Computed values

1. La2NiMnO6 (space group P21/c), (010) surface, on: anion: r2SCAN+U ΔE_H* (anion site) -1.73 eV
2. SrLa₁₅Ni₈O₃₂(111̄) surface (space group P1), on: anion: r2SCAN+U ΔE_H* (anion site) -2.23 eV
3. Lu6CoV5O24 (space group I-4), (001) surface: r2SCAN+U ΔE_H* (anion site) -1.81 eV
4. ordered inverse spinel Mg₂VO₄(001) surface (space group P4₁22), on: anion: DFT-r2SCAN ΔE_H* (anion site) -0.59 eV